| crystal | space group | case | theory | remark | result |
|---|---|---|---|---|---|
| Ni3CoHf2Si4 | No. 8 | +2.25% [001]/[010] shear strain | r²SCAN | - | mean nearest-neighbour (NN) spacing 2.352 Å; minimum distance from Ni to its nearest neighbors 2.225 Å; longest Ni bond length in the first coordination shell 2.256 Å |
| Ag8Tl | I4/mmm | - | r²SCAN | doubtful: the k-mesh, or the interpolation on it, may be too coarse | mean nearest-neighbour (NN) spacing 2.879 Å; unit-cell edge length a 8.813 Å; cell length c 4.199 Å |
| ZnPt4Fe | No. 123 | (001) in-plane biaxial strain of -4.5%, no out-of-plane cell relaxation | GGA-PBEsol | - | mean nearest-neighbour (NN) spacing 2.574 Å; minimum distance from Zn to its nearest neighbors 2.590 Å; longest Zn bond length in the first coordination shell 2.621 Å |
| SnPb3MgSe5 | No. 160 | in the MgPb3SnS5 lattice | r²SCAN | - | mean nearest-neighbour (NN) spacing 2.865 Å; average Se-site bond length (6 nearest neighbors) 2.904 Å |
| GePb8C3 | No. 156 | (0001) in-plane biaxial strain of +1%, no out-of-plane cell relaxation | r2SCAN+rVV10 | - | mean nearest-neighbour (NN) spacing 2.454 Å; minimum distance from C to its nearest neighbors 1.848 Å; longest C bond length in the first coordination shell 2.287 Å |
| Ti3HfO8 | No. 8 | (001) in-plane biaxial strain of +2%, no out-of-plane cell relaxation | r²SCAN | - | mean nearest-neighbour (NN) spacing 1.952 Å; minimum distance from O to its nearest neighbors 1.905 Å; longest O bond length in the first coordination shell 2.124 Å |
| BaCa2Zn11 | Immm | +3.38% shear strain between [001] and [100] | r²SCAN | - | mean nearest-neighbour (NN) spacing 2.703 Å; minimum distance from Zn to its nearest neighbors 2.565 Å; longest Zn bond length in the first coordination shell 3.140 Å |
| CdRb2GeTe4 | No. 121 | in the Cs2CdGeTe4 lattice | HSE | - | mean nearest-neighbour (NN) spacing 2.932 Å; average Rb-site bond length (10 nearest neighbors) 3.924 Å |
| TiCu2Te3 | No. 11 | in the Cu2ZrTe3 lattice | r2SCAN+D3(BJ) | - | mean nearest-neighbour (NN) spacing 2.603 Å; average Ti-site bond length (10 nearest neighbors) 2.892 Å |
| cubic titanium disulfide | No. 227 | uniaxially strained by -2.4% along [001], zero transverse strain | r²SCAN | - | mean nearest-neighbour (NN) spacing 2.409 Å; minimum distance from S to its nearest neighbors 2.409 Å; longest S bond length in the first coordination shell 2.424 Å |
| PtRh5Fe2 | No. 139 | (001) in-plane biaxial strain of +3%, no out-of-plane cell relaxation | r²SCAN | - | mean nearest-neighbour (NN) spacing 2.725 Å; minimum distance from Rh to its nearest neighbors 2.725 Å; longest Rh bond length in the first coordination shell 2.768 Å |
| Al3Pd7 | No. 12 | (010) in-plane biaxial strain of -2.4%, no out-of-plane cell relaxation | r²SCAN | - | mean nearest-neighbour (NN) spacing 2.501 Å; minimum distance from Al to its nearest neighbors 2.481 Å; longest Al bond length in the first coordination shell 3.037 Å |
| TiSiGe | Fdd2 | +3% uniaxial strain along [100], other dimensions held | r²SCAN | - | mean nearest-neighbour (NN) spacing 2.597 Å; minimum distance from Si to its nearest neighbors 2.595 Å; longest Si bond length in the first coordination shell 2.902 Å |
| Lu2KRbP2O | No. 107 | in the RbKSc2P2O lattice | r²SCAN | - | mean nearest-neighbour (NN) spacing 2.634 Å; average Lu-site bond length (2 nearest neighbors) 2.164 Å |
| BaBi2HfO6 | R3 | +0.75% shear strain between [0001] and [1-100] | HSE | - | mean nearest-neighbour (NN) spacing 2.178 Å; minimum distance from Bi to its nearest neighbors 2.192 Å; longest Bi bond length in the first coordination shell 2.670 Å |
| InCu6La2 | No. 164 | in the La2Cu6Al lattice | r²SCAN | - | mean nearest-neighbour (NN) spacing 2.603 Å; average In-site bond length (6 nearest neighbors) 2.725 Å |
| Ti3N4 | Pnma | on the lattice of Zr3N4 | GGA-PBEsol | - | mean nearest-neighbour (NN) spacing 1.960 Å; average distance from the Ti site to the atoms in its nearest-neighbour shell 2.275 Å |
| α-tin selenide | - | +1.2% [100]/[010] shear strain | r2SCAN+rVV10 | - | mean nearest-neighbour (NN) spacing 2.755 Å; minimum distance from Se to its nearest neighbors 2.755 Å; longest Se bond length in the first coordination shell 2.776 Å |
| GaAu3Ca2 | No. 166 | in the Ca2Pd3Ga lattice | r²SCAN | - | mean nearest-neighbour (NN) spacing 2.754 Å; average Au-site bond length (12 nearest neighbors) 2.948 Å |
| TaHf2S2Se4 | No. 156 | uniaxially strained by +1.6% along [0001], zero transverse strain | r2SCAN+rVV10 | - | mean nearest-neighbour (NN) spacing 2.587 Å; minimum distance from S to its nearest neighbors 2.512 Å; longest S bond length in the first coordination shell 2.526 Å |
| AgLuSi | No. 189 | +1.12% [1-100]/[11-20] shear strain | r²SCAN | - | mean nearest-neighbour (NN) spacing 2.720 Å; minimum distance from Ag to its nearest neighbors 2.620 Å; longest Ag bond length in the first coordination shell 3.267 Å |
| PtFeMnTi | No. 47 | uniaxially strained by +2.4% along [001], zero transverse strain | GGA-PBEsol | - | mean nearest-neighbour (NN) spacing 2.595 Å; minimum distance from Fe to its nearest neighbors 2.595 Å; longest Fe bond length in the first coordination shell 2.821 Å |
| LaGa2Si2 | P-3m1 | - | r²SCAN | doubtful: two programs disagree under PBEsol | mean nearest-neighbour (NN) spacing 2.631 Å; average Ga-site bond length (4 nearest neighbors) 2.518 Å |
| Sn4CuInNi2 | No. 164 | in the Ni2PdCuSn4 lattice | r²SCAN | - | mean nearest-neighbour (NN) spacing 2.549 Å; average In-site bond length (8 nearest neighbors) 2.859 Å |
| CuNb4Te8 | No. 216 | in the V4CuTe8 lattice | r²SCAN | - | mean nearest-neighbour (NN) spacing 2.641 Å; average Nb-site bond length (6 nearest neighbors) 2.822 Å |
| ZrB12 | Fm-3m | +2% biaxial strain in the (001) plane, other dimensions held | r²SCAN | - | mean nearest-neighbour (NN) spacing 1.785 Å; minimum distance from Zr to its nearest neighbors 2.755 Å; longest Zr bond length in the first coordination shell 2.799 Å |
| Pb4GeS2Se3 | R-3m | -1.5% biaxial strain in the (11-20) plane, other dimensions held | HSE | - | mean nearest-neighbour (NN) spacing 2.910 Å; minimum distance from S to its nearest neighbors 2.935 Å; longest S bond length in the first coordination shell 2.964 Å |
| CrTlIO6 | No. 5 | UUD spin structure | GGA-PBEsol | - | mean nearest-neighbour (NN) spacing 1.975 Å |
| hexagonal niobium diboride | - | +4.5% [1-100]/[11-20] shear strain | r²SCAN | - | mean nearest-neighbour (NN) spacing 1.976 Å; minimum distance from B to its nearest neighbors 1.755 Å; longest B bond length in the first coordination shell 1.831 Å |
| Sn2AgPd2Au | No. 156 | in the AuPd2NiSn2 lattice | r²SCAN | - | mean nearest-neighbour (NN) spacing 2.716 Å; average Ag-site bond length (11 nearest neighbors) 2.882 Å |
| MnRbSb | No. 129 | in the RbMnBi lattice | GGA-PBEsol | - | mean nearest-neighbour (NN) spacing 3.068 Å; average Sb-site bond length (4 nearest neighbors) 2.759 Å |
| CrBaLi2O4 | No. 121 | 90° spiral spin structure | GGA-PBEsol | - | mean nearest-neighbour (NN) spacing 1.955 Å |